Calculated properties

Q: What does HSE06 hybrid DFT give for Te replacing one Se atom in an isolated Janus MoSSe monolayer of 2H type (remark: such sites, shapes and spins missed their lab check)?
A: The net magnetic moment from spin at q = 0 is 0.0 μ_B, the minimum Te–Mo distance for defect charge 0 is 2.69 Å and the Bader charge of the Te atom in charge state 0 is -0.17 e.

Task: estimate the HSE06 hybrid DFT result for an O vacancy near the interface of Al2O3 on Ge(001) (0.4 Å into the amorphous Al2O3 from interface 1, the upper (001) face of Ge against Al2O3, at a site bonded to 1 Al + 2 Ge) (remark: one site in one model).
Answer: net spin moment of the cell at charge 0 0.00 μ_B and shortest Ge–Ge internuclear distance across the vacancy with defect charge q = 0 2.61 Å

Q: What does HSE06 hybrid DFT give for interstitial H near the interface of nitrided SiO2 on Si(110) (9.4 Å into the Si from interface 1, bonded to 2 Si at charge +1, bonded to 1 Si at charge -1) (remark: one site in one model)?
A: The net spin moment of the cell at charge +1 is 0.00 μ_B, the H–Si bond length, the shortest bond of the H atom, in charge state +1 is 1.598 Å and the q_IAO(H), charge state +1 is -0.13 e.

Q: What does HSE06 hybrid DFT give for interstitial H near the interfaces of the ZrO₂/SiO₂ stack on Si(001) (1.6 Å into the amorphous ZrO2 from interface 3, the second interface of SiO2 with ZrO2, bonded to 1 O at charge +1, bonded to 2 Zr at charge -1) (remark: one site in one model; its depth differs with its charge)?
A: The net spin moment of the cell at charge -1 is 0.00 μ_B, the H–Zr bond length, the shortest bond of the H atom, in charge state -1 is 1.976 Å and the q_IAO(H), charge state -1 is -0.28 e.

Q: What does HSE06 hybrid DFT give for N on C's site with added H near the interface of SiO2 on the polar faces of 4H-SiC (3.9 Å into the 4H-SiC from interface 1, the Si face, (0001), of 4H-SiC against SiO2) (remark: one site in one model)?
A: The net spin moment of the cell at charge +1 is 1 μ_B and the highest Hirshfeld atomic spin density, on Si, q = +1 is 0.33 μ_B.

Task: estimate the HSE06 hybrid DFT result for a Si vacancy near the SiO₂/Si₀.₇₅Ge₀.₂₅(110) interface (Si₀.₇₅Ge₀.₂₅ strained to Si) (8.5 Å into the Si0.75Ge0.25 from interface 2, at a site bonded to 1 Ge + 3 Si) (remark: one site in one model).
Answer: net spin moment of the cell at charge +1 1 μ_B, minimum cross-vacancy Si-Ge distance, q = +1 2.89 Å and highest Hirshfeld atomic spin density, on Si, q = +1 0.45 μ_B

Q: What does r2SCAN+rVV10 give for one Ne atom on free-standing monolayer 1H-MoS₂ with a double S vacancy spanning both faces at minimum separation (in its physisorption well)?
A: The net spin magnetic moment μ_s is 0.00 μ_B.

Q: What does r2SCAN+rVV10 give for one C atom on free-standing monolayer 1H-WSe₂ with a double Se vacancy spanning both faces at minimum separation (at the transition state for passing through) (remark: bonds of the sheet break open)?
A: The net spin magnetic moment μ_s is 0.00 μ_B.

Q: What does HSE06 hybrid DFT give for an O vacancy near the interface of amorphous Al2O3 on ZnO(11-20) (5.5 Å into the ZnO from interface 1, at a site bonded to 4 Zn) (remark: one site in one model)?
A: The net spin moment of the cell at charge +1 is 1 μ_B, the shortest Zn–Zn internuclear distance across the vacancy with defect charge q = +1 is 3.31 Å and the highest Hirshfeld atomic spin density, on Zn, q = +1 is 0.18 μ_B.

Task: estimate the HSE06 hybrid DFT result for a Ge dangling bond (backed by two O and one Ge) with B in place of the Ge near the interface of GeO2 on Ge(001) (model 2) (1.2 Å into the amorphous GeO2 from interface 1) (remark: one site in one model).
Answer: net spin moment of the cell at charge +2 0.00 μ_B, B–O bond length, the shortest bond of the B atom, in charge state +2 1.259 Å and q_IAO(B), charge state +2 0.76 e

Task: estimate the HSE06 hybrid DFT result for an O vacancy with added H and F near the interface of orthorhombic Hf0.5Zr0.5O2(100) on amorphous SiO2 (0.7 Å into the orthorhombic Hf0.5Zr0.5O2 from interface 1) (remark: one site in one model).
Answer: net spin moment of the cell at charge +2 0.00 μ_B

Q: What does HSE06 hybrid DFT give for the nitrogen vacancy with an added hydrogen atom near the interface of Si₃N₄ deposited on the polar faces of GaN (5.1 Å into the amorphous Si3N4 from interface 1, the Ga face, (0001), of GaN against Si3N4) (remark: one site in one model; the passivant doesn't stay bonded at the defect; its rebonding leaves an atom further out short of a bond; its depth differs with its charge)?
A: The net spin moment of the cell at charge 0 is 0.00 μ_B, the H–N bond length, the shortest bond of the H atom, in charge state 0 is 1.018 Å and the q_IAO(H), charge state 0 is 0.31 e.